BaZnCd₂O₄ (No. 123) / DFT (PBEsol) / average DOS within approximately ±0.2 eV of the Fermi level: 0.103 states/eV per atom